DFT results

Compound, Space group, Case, Theory, Remark, Result
Ta3La3N8, "Pc, #7", (010) facet, DFT (r2SCAN), perhaps lowered by a distortion, surface energy per unit area 1.27 J/m^2
Pd6YO8, "Fm-3m, #225", -, DFT (r2SCAN), -, E_form -1.14 eV atom⁻¹
Sn2Zn3Cs2S8, "C2, #5", -, DFT (r2SCAN), -, bulk elastic modulus 41 GPa
ZnTa13C14, "R-3, #148", -, DFT (r2SCAN), -, net magnetic moment μ 0.00 μB per atom
Hf15PbO32, "P1, #1", -, DFT (r2SCAN), -, E_form -3.62 eV atom⁻¹
MoLaBaLiO6, "R3, #146", (10-11) facet, DFT (r2SCAN), -, surface energy per unit area 0.74 J/m^2
CdPtMg, "F-43m, #216", -, DFT (r2SCAN), -, net magnetic moment μ 0.00 μB per atom
AlCd2AgTe4, "I-4, #82", -, HSE06+D3, -, average volume per atom 31.3 Å³ per atom
Al2Fe3MnWV, "R3m, #160", -, DFT (r2SCAN), -, average volume per atom 11.8 Å³ per atom
GaInNa2Ge4N8, "P1, #1", (010) facet, band alignment in G0W0 (on r2SCAN's bands), -, E_vac − E_VBM at the G0W0 level 6.18 eV; G0W0 electron affinity 3.08 eV; height of the G0W0 conduction band minimum above the proton reduction level at pH 7 0.95 eV; G0W0 driving force for oxygen evolution at pH 7 0.93 eV; limiting driving force for water splitting at pH 7 on the most stable surface (G0W0) 0.93 eV
AlMgNaB26C6N20, "P3, #143", -, hybrid DFT (HSE06), -, computed bandgap energy 0.72 eV
Al4Re7Mo, "Cm, #8", -, DFT (r2SCAN), -, average energy of a set of vacancies 2.54 eV